Relaxed structures from a DFT study of Ga on Al's site at the Sb core of the 30° Shockley partial in AlSb (F-43m)

They can include metastable forms and reference structures, such as a clean host or a free molecule. Learned potentials proposed many of the starting structures, and made any amorphous part.

The defect in the dipole's cell (Al287GaSb288, charge -2), relaxed in r2SCAN:
576
Lattice="23.3494 -21.4254 1.0394 22.1577 21.4254 -0.9375 0 0 17.4789" pbc="T T T"
Sb 13.613 10.244 -0.401
Al 16.153 11.128 -0.264
Al 31.303 11.184 -0.325
Sb 18.725 6.677 -0.213
Sb 26.315 6.679 -0.178
Al 21.253 7.562 -0.176
Al 28.829 7.576 -0.236
Sb 21.233 10.239 -0.19
Sb 28.8 10.249 -0.239
Al 23.759 11.132 -0.183
Sb 16.183 13.811 -0.234
Al 18.723 14.696 -0.154
Al 26.296 14.708 -0.175
Al 18.782 3.999 -0.14
Al 26.386 4.006 -0.12
Sb 23.772 13.808 -0.143
Sb 18.79 17.373 -0.06
Sb 26.343 17.383 -0.091
Al 24.008 0.438 0.033
Al 21.33 18.28 -0.032
Sb 13.895 -0.459 0.135
Al 16.403 0.443 0.06
Al 14.075 -3.122 0.292
Al 29.269 -3.117 0.251
Sb 31.913 -7.564 0.42
Sb 34.464 -3.91 0.415
Al 11.629 -6.642 0.509
Al 34.445 -6.616 0.522
Sb 11.568 -3.965 0.513
Sb 9.134 -7.584 0.651
Al 6.713 -3.141 0.78
Al 37.025 -3.066 0.911
Sb 6.914 -0.464 0.925
Al 4.417 0.452 1.028
Sb 44.872 -0.465 1.18
Al 42.383 0.449 1.24
Sb 4.632 3.129 1.318
Sb 37.189 -0.405 1.369
Al 7.198 4.001 1.391
Sb 7.246 6.687 1.491
Al 37.578 4.082 1.617
Sb 37.621 6.743 1.655
Al 9.798 7.54 1.691
Sb 12.406 3.03 1.833
Sb 35.07 3.262 1.809
Al 32.587 7.636 1.804
Sb 32.568 10.295 1.831
Al 12.345 11.168 1.758
Sb 14.899 6.659 1.868
Sb 30.095 6.688 1.938
Sb 17.427 10.238 1.934
Al 14.931 3.968 1.954
Al 30.158 4.011 2.003
Sb 22.528 6.674 2.015
Al 17.433 7.556 1.957
Al 25.048 7.564 2.007
Sb 25.019 10.237 1.998
Al 19.961 11.127 1.992
Al 27.537 11.133 1.957
Sb 19.983 13.806 2.032
Sb 27.535 13.803 1.999
Sb 32.739 -0.452 2.118
Sb 20.074 3.113 2.063
Sb 27.654 3.111 2.068
Al 22.594 3.999 2.078
Al 22.514 14.703 2.05
Sb 22.573 17.379 2.142
Al 25.104 18.291 2.116
Sb 17.724 -0.451 2.238
Sb 25.305 -0.458 2.215
Al 20.226 0.442 2.212
Al 27.813 0.438 2.179
Ga 12.575 0.377 2.315
Sb 20.398 -18.297 2.398
Al 22.921 -17.394 2.362
Sb 22.994 -14.717 2.443
Al 22.991 -6.688 2.447
Sb 22.93 -4.015 2.371
Al 17.854 -3.122 2.386
Al 25.45 -3.129 2.378
Al 17.974 -13.802 2.505
Al 25.524 -13.825 2.455
Sb 17.979 -11.133 2.53
Sb 25.549 -11.147 2.483
Al 28.084 -10.266 2.531
Al 20.496 -10.247 2.483
Sb 20.472 -7.575 2.462
Sb 28.075 -7.586 2.499
Al 15.413 -6.688 2.534
Sb 15.353 -4.021 2.47
Sb 30.565 -4.013 2.478
Al 33.09 -3.077 2.531
Al 12.928 -10.245 2.647
Al 30.607 -6.691 2.579
Al 35.051 0.723 2.617
Sb 33.168 -11.184 2.686
Sb 12.902 -7.579 2.659
Sb 35.716 -7.558 2.74
Al 10.395 -3.104 2.803
Al 7.889 -6.717 2.865
Sb 7.908 -4.061 2.949
Al 38.265 -6.702 2.98
Sb 38.323 -4.022 3.072
Al 40.887 -3.145 3.172
Sb 3.121 -0.45 3.201
Al 8.136 0.441 3.161
Al 0.618 0.452 3.28
Sb 41.14 -0.475 3.405
Al 38.646 0.398 3.508
Sb 10.489 -0.584 3.586
Sb 8.454 3.1 3.59
Sb 38.8 3.099 3.75
Al 11.044 3.893 3.936
Sb 11.066 6.606 3.911
Al 36.363 7.63 3.851
Al 33.867 4.188 4.004
Sb 33.828 6.827 3.995
Al 13.599 7.54 4.025
Sb 13.61 10.241 3.969
Al 31.309 11.146 4.043
Al 28.832 7.572 4.129
Sb 28.798 10.241 4.13
Al 16.148 11.131 4.107
Sb 16.175 13.818 4.139
Sb 16.262 3.096 4.17
Sb 31.425 3.112 4.174
Al 18.783 3.999 4.229
Al 26.384 3.999 4.246
Sb 18.725 6.675 4.156
Sb 26.318 6.673 4.188
Al 21.252 7.561 4.193
Sb 21.231 10.237 4.178
Al 23.757 11.13 4.186
Sb 23.767 13.805 4.226
Al 18.716 14.699 4.219
Al 26.289 14.705 4.197
Al 31.52 0.415 4.327
Sb 23.874 3.108 4.271
Sb 18.776 17.377 4.32
Sb 26.331 17.379 4.285
Al 21.317 18.283 4.34
Sb 21.527 -0.453 4.398
Sb 29.023 -0.46 4.407
Al 16.495 0.43 4.438
Al 24.031 0.436 4.386
Sb 24.17 -18.293 4.538
Al 26.714 -17.398 4.549
Al 21.651 -3.124 4.542
Sb 14.011 -0.467 4.491
Al 19.145 -17.4 4.599
Sb 26.786 -14.717 4.639
Al 21.735 -13.825 4.635
Sb 24.262 -7.582 4.64
Al 19.203 -6.686 4.644
Sb 19.142 -4.016 4.568
Sb 26.733 -4.025 4.585
Al 29.256 -3.123 4.628
Sb 19.215 -14.72 4.672
Al 29.33 -13.836 4.71
Sb 21.753 -11.147 4.664
Sb 29.361 -11.148 4.73
Al 24.278 -10.258 4.664
Al 16.717 -10.246 4.722
Sb 16.692 -7.58 4.704
Al 26.79 -6.7 4.67
Al 14.105 -3.137 4.671
Sb 14.205 -11.138 4.806
Al 31.902 -10.259 4.847
Sb 31.916 -7.561 4.79
Sb 34.48 -3.908 4.78
Al 11.671 -6.763 4.902
Al 34.45 -6.616 4.889
Sb 11.641 -4.119 4.921
Sb 9.145 -7.62 5.023
Al 6.691 -3.127 5.157
Al 35.106 0.723 5.232
Al 37.062 -3.1 5.259
Sb 6.822 -0.444 5.325
Al 4.346 0.461 5.426
Sb 44.838 -0.458 5.551
Al 42.335 0.447 5.634
Sb 37.416 -0.472 5.717
Sb 4.616 3.134 5.698
Al 7.183 4.004 5.769
Sb 7.24 6.688 5.869
Al 37.602 4.085 5.95
Sb 37.627 6.745 6.012
Sb 35.112 3.239 6.132
Al 9.795 7.536 6.062
Al 12.342 11.167 6.128
Sb 12.386 3.01 6.185
Sb 14.893 6.643 6.234
Al 32.58 7.634 6.21
Sb 32.569 10.288 6.22
Al 14.926 3.949 6.316
Al 30.147 4.011 6.341
Sb 30.088 6.686 6.309
Al 17.429 7.546 6.325
Sb 17.423 10.229 6.3
Al 27.533 11.119 6.326
Sb 20.086 3.113 6.429
Sb 27.645 3.109 6.437
Al 22.602 4 6.447
Sb 22.53 6.673 6.383
Al 25.05 7.56 6.373
Sb 25.015 10.232 6.367
Al 19.957 11.119 6.361
Sb 19.979 13.797 6.399
Sb 27.523 13.787 6.368
Al 22.507 14.696 6.419
Sb 32.955 -0.391 6.473
Sb 22.56 17.371 6.509
Al 25.085 18.285 6.487
Sb 17.805 -0.462 6.606
Sb 25.276 -0.463 6.599
Al 12.629 0.353 6.649
Al 20.286 0.445 6.582
Al 27.772 0.436 6.576
Al 22.912 -17.394 6.734
Sb 22.926 -4.017 6.741
Al 25.445 -3.133 6.749
Sb 20.384 -18.297 6.771
Sb 22.989 -14.715 6.814
Al 25.521 -13.823 6.824
Sb 20.471 -7.576 6.831
Al 22.989 -6.69 6.817
Sb 15.393 -4.045 6.834
Sb 30.588 -3.99 6.843
Al 17.887 -3.133 6.756
Al 17.979 -13.801 6.87
Sb 17.979 -11.133 6.899
Sb 25.549 -11.143 6.853
Al 28.085 -10.259 6.906
Al 20.496 -10.247 6.852
Sb 28.082 -7.576 6.871
Al 15.437 -6.713 6.904
Al 30.617 -6.675 6.948
Al 33.12 -3.041 6.888
Al 12.95 -10.318 7.023
Sb 12.953 -7.674 7.033
Sb 33.166 -11.187 7.057
Sb 35.71 -7.557 7.112
Al 7.878 -6.749 7.225
Al 10.402 -3.295 7.163
Sb 7.874 -4.093 7.316
Al 38.257 -6.699 7.36
Sb 38.302 -4.016 7.467
Al 40.863 -3.134 7.551
Sb 3.069 -0.457 7.58
Al 7.991 0.45 7.582
Al 0.59 0.458 7.643
Sb 10.376 -0.683 7.771
Sb 41.047 -0.455 7.811
Al 38.545 0.48 7.959
Sb 8.458 3.09 7.966
Sb 38.779 3.155 8.135
Al 36.372 7.593 8.229
Al 11.062 3.887 8.308
Al 33.864 4.058 8.349
Sb 11.065 6.6 8.28
Sb 13.609 10.238 8.336
Sb 33.853 6.727 8.356
Al 13.6 7.538 8.391
Al 31.299 11.153 8.414
Sb 16.272 3.1 8.532
Sb 31.388 3.134 8.535
Sb 18.728 6.677 8.523
Al 28.827 7.562 8.503
Sb 21.23 10.237 8.549
Sb 28.795 10.232 8.501
Al 16.149 11.123 8.475
Sb 16.178 13.807 8.505
Al 31.601 0.472 8.617
Sb 23.877 3.108 8.644
Al 18.793 4.001 8.592
Al 26.387 4.001 8.619
Sb 26.313 6.673 8.56
Al 21.256 7.561 8.561
Al 23.756 11.127 8.556
Sb 23.76 13.802 8.597
Al 18.717 14.693 8.584
Al 26.282 14.698 8.566
Sb 29.093 -0.451 8.745
Sb 18.778 17.37 8.678
Sb 26.312 17.371 8.652
Al 21.314 18.279 8.707
Sb 14.087 -0.49 8.795
Sb 21.529 -0.455 8.791
Al 16.549 0.437 8.768
Al 24.025 0.436 8.775
Sb 24.163 -18.289 8.909
Al 26.705 -17.389 8.926
Sb 19.152 -4.023 8.949
Al 21.658 -3.127 8.918
Al 19.141 -17.391 8.975
Sb 19.21 -14.712 9.046
Sb 26.781 -14.711 9.011
Al 21.731 -13.82 9.007
Sb 21.752 -11.142 9.036
Al 24.278 -10.254 9.034
Sb 24.263 -7.577 9.011
Al 19.208 -6.694 9.021
Al 26.793 -6.693 9.039
Sb 26.739 -4.016 8.954
Al 14.139 -3.164 9.022
Al 29.267 -3.118 8.991
Al 29.329 -13.842 9.09
Sb 29.36 -11.153 9.104
Al 16.717 -10.261 9.098
Sb 16.699 -7.593 9.085
Sb 14.211 -11.175 9.198
Al 31.9 -10.261 9.217
Sb 31.911 -7.563 9.16
Al 11.694 -6.861 9.239
Sb 11.709 -4.237 9.246
Sb 34.463 -3.909 9.155
Al 34.444 -6.615 9.262
Sb 9.14 -7.62 9.389
Al 6.667 -3.135 9.526
Al 37.025 -3.064 9.65
Sb 6.725 -0.451 9.74
Al 4.266 0.472 9.802
Sb 44.843 -0.465 9.912
Al 42.362 0.451 9.975
Sb 37.194 -0.403 10.107
Sb 4.61 3.135 10.07
Al 7.195 3.973 10.162
Sb 7.243 6.665 10.245
Al 37.578 4.082 10.363
Sb 37.62 6.743 10.41
Al 9.795 7.529 10.435
Al 32.586 7.624 10.545
Al 12.342 11.164 10.496
Sb 12.439 3.052 10.556
Sb 35.069 3.262 10.551
Sb 14.909 6.67 10.601
Sb 32.571 10.28 10.572
Al 14.963 3.986 10.683
Al 30.157 4.006 10.745
Sb 30.094 6.681 10.68
Al 17.443 7.561 10.694
Al 25.049 7.562 10.746
Sb 17.428 10.241 10.673
Sb 25.017 10.235 10.737
Al 19.961 11.127 10.732
Al 27.536 11.125 10.694
Sb 27.531 13.794 10.733
Sb 10.435 -0.688 10.763
Sb 20.082 3.114 10.799
Sb 27.652 3.109 10.81
Al 22.599 4.001 10.816
Sb 22.529 6.674 10.753
Sb 19.976 13.804 10.771
Al 22.505 14.698 10.791
Sb 32.741 -0.451 10.859
Al 27.811 0.437 10.924
Sb 22.552 17.373 10.882
Al 25.076 18.283 10.858
Sb 17.775 -0.457 10.986
Sb 25.303 -0.458 10.967
Al 12.834 0.413 10.956
Al 20.263 0.445 10.961
Sb 20.388 -18.295 11.138
Al 22.91 -17.389 11.104
Sb 22.93 -4.014 11.118
Al 17.887 -3.129 11.128
Al 25.45 -3.129 11.121
Sb 22.987 -14.712 11.183
Al 17.973 -13.803 11.249
Al 25.517 -13.821 11.197
Sb 25.545 -11.143 11.224
Al 20.494 -10.247 11.227
Sb 20.472 -7.574 11.211
Sb 28.072 -7.584 11.241
Al 22.991 -6.688 11.191
Sb 15.394 -4.041 11.21
Sb 30.563 -4.012 11.218
Sb 17.977 -11.133 11.279
Al 28.081 -10.264 11.276
Al 15.434 -6.71 11.274
Al 30.605 -6.69 11.32
Al 33.089 -3.076 11.271
Sb 33.166 -11.192 11.425
Al 12.95 -10.314 11.403
Sb 12.949 -7.668 11.421
Al 10.43 -3.292 11.387
Al 35.055 0.722 11.358
Sb 35.714 -7.56 11.478
Al 7.886 -6.732 11.594
Al 38.263 -6.704 11.72
Sb 7.895 -4.073 11.67
Sb 38.32 -4.023 11.811
Al 40.884 -3.146 11.914
Al 8.191 0.378 11.886
Sb 3.02 -0.459 11.96
Al 0.546 0.46 12.03
Sb 41.14 -0.476 12.151
Al 38.646 0.397 12.252
Sb 8.515 3.039 12.332
Sb 38.798 3.098 12.496
Sb 11.076 6.602 12.648
Al 36.364 7.632 12.613
Al 11.091 3.889 12.688
Al 33.868 4.188 12.747
Sb 33.828 6.828 12.74
Sb 13.612 10.245 12.707
Al 13.607 7.546 12.762
Al 16.151 11.134 12.847
Al 31.311 11.15 12.778
Sb 16.269 3.111 12.908
Sb 31.426 3.112 12.917
Sb 18.729 6.679 12.894
Sb 26.318 6.674 12.929
Al 21.256 7.563 12.932
Al 28.832 7.574 12.869
Sb 21.233 10.238 12.918
Sb 28.799 10.243 12.869
Al 23.758 11.13 12.926
Sb 16.174 13.819 12.879
Al 26.288 14.704 12.931
Sb 23.871 3.109 13.013
Al 18.792 4.003 12.965
Al 26.382 4 12.988
Sb 23.767 13.804 12.964
Al 18.716 14.699 12.961
Sb 26.33 17.376 13.01
Al 16.488 0.442 13.14
Al 24.023 0.437 13.14
Al 31.522 0.416 13.069
Sb 18.774 17.376 13.063
Al 21.314 18.282 13.087
Sb 14.01 -0.468 13.209
Sb 21.515 -0.45 13.167
Sb 29.024 -0.459 13.151
Sb 24.156 -18.289 13.28
Al 19.141 -17.399 13.343
Al 26.701 -17.389 13.298
Sb 19.142 -4.011 13.329
Sb 26.732 -4.023 13.328
Al 21.651 -3.122 13.291
Sb 19.213 -14.72 13.417
Sb 26.78 -14.71 13.381
Al 21.732 -13.823 13.379
Sb 21.752 -11.146 13.408
Al 24.277 -10.257 13.407
Sb 24.261 -7.581 13.384
Al 19.202 -6.683 13.395
Al 26.789 -6.697 13.411
Al 14.114 -3.142 13.379
Al 29.257 -3.122 13.369
Al 29.33 -13.844 13.458
Sb 29.362 -11.155 13.471
Al 16.716 -10.242 13.473
Sb 16.69 -7.574 13.465
Sb 31.916 -7.564 13.528
Sb 34.48 -3.91 13.52
Sb 14.205 -11.135 13.59
Al 31.902 -10.263 13.586
Al 11.673 -6.758 13.591
Al 34.45 -6.618 13.628
Sb 11.652 -4.11 13.594
Sb 9.148 -7.616 13.753
Al 6.686 -3.122 13.889
Al 37.062 -3.102 14.001
Sb 6.791 -0.442 14.039
Al 35.109 0.722 13.974
Al 4.317 0.463 14.122
Sb 44.824 -0.461 14.319
Al 42.326 0.445 14.389
Sb 4.625 3.129 14.426
Sb 37.418 -0.475 14.461
Al 7.214 3.957 14.51
Sb 7.251 6.655 14.601
Al 37.603 4.084 14.697
Sb 37.629 6.745 14.767
Al 9.799 7.529 14.801
Sb 12.434 3.051 14.939
Sb 35.112 3.238 14.874
Al 12.343 11.165 14.868
Sb 10.289 -0.599 14.95
Sb 14.909 6.673 14.973
Sb 30.09 6.694 15.05
Al 32.581 7.648 14.952
Sb 17.432 10.242 15.04
Sb 32.566 10.305 14.962
Al 14.95 3.989 15.058
Al 30.148 4.018 15.082
Sb 22.529 6.674 15.124
Al 17.442 7.563 15.064
Al 25.049 7.563 15.114
Sb 25.019 10.236 15.106
Al 19.965 11.127 15.101
Al 27.538 11.131 15.064
Sb 19.987 13.804 15.139
Sb 27.533 13.8 15.101
Sb 32.958 -0.392 15.213
Sb 20.076 3.115 15.173
Sb 27.645 3.113 15.178
Al 22.596 3.999 15.188
Al 22.516 14.701 15.159
Sb 22.576 17.376 15.248
Al 25.107 18.287 15.223
Sb 25.275 -0.461 15.345
Al 20.223 0.444 15.334
Al 27.772 0.439 15.318
Sb 17.714 -0.444 15.37
Al 12.665 0.389 15.359
Sb 20.382 -18.299 15.513
Al 22.908 -17.393 15.478
Sb 22.925 -4.016 15.488
Al 17.859 -3.116 15.502
Al 25.444 -3.131 15.492
Sb 22.988 -14.715 15.556
Al 17.979 -13.798 15.614
Al 25.52 -13.822 15.569
Sb 17.979 -11.129 15.646
Sb 25.55 -11.143 15.593
Al 28.085 -10.257 15.642
Al 20.495 -10.245 15.596
Sb 20.47 -7.574 15.579
Sb 28.084 -7.575 15.608
Al 15.412 -6.681 15.65
Al 22.988 -6.689 15.561
Sb 15.357 -4.011 15.587
Sb 30.59 -3.99 15.583
Al 33.121 -3.042 15.628
Al 30.619 -6.675 15.687
Al 10.382 -3.103 15.75
Sb 33.167 -11.193 15.794
Al 12.929 -10.241 15.781
Sb 12.903 -7.575 15.802
Sb 35.711 -7.559 15.852
Al 7.887 -6.722 15.954
Sb 7.906 -4.068 16.029
Al 38.258 -6.7 16.101
Sb 38.304 -4.018 16.209
Al 8.214 0.409 16.22
Al 40.865 -3.136 16.296
Sb 3.115 -0.456 16.323
Al 0.625 0.454 16.392
Sb 41.048 -0.458 16.565
Al 38.546 0.475 16.705
Sb 8.495 3.068 16.708
Sb 38.782 3.149 16.876
Sb 11.073 6.609 17.021
Al 36.364 7.62 16.968
Al 11.075 3.897 17.057
Al 33.865 4.064 17.088
Sb 33.852 6.735 17.095
Al 13.605 7.545 17.134
Sb 16.256 3.112 17.281
Sb 31.389 3.138 17.274
Al 31.604 0.475 17.355
Sb 23.874 3.11 17.384
Sb 21.504 -0.453 17.526
Sb 29.097 -0.45 17.483
Sb 24.174 -18.292 17.644
Al 19.143 -17.393 17.717
Al 26.717 -17.396 17.658
Sb 26.788 -14.716 17.748
Al 21.734 -13.822 17.748
Sb 24.267 -7.578 17.75
Sb 19.132 -4.013 17.69
Sb 26.742 -4.016 17.693
Al 21.643 -3.124 17.658
Sb 19.214 -14.715 17.786
Al 29.335 -13.843 17.812
Sb 29.363 -11.154 17.835
Sb 21.756 -11.144 17.775
Al 24.281 -10.255 17.775
Al 16.71 -10.245 17.837
Sb 16.682 -7.576 17.824
Al 19.195 -6.685 17.759
Al 26.795 -6.693 17.777
Sb 14.196 -11.139 17.937
Al 31.902 -10.262 17.953
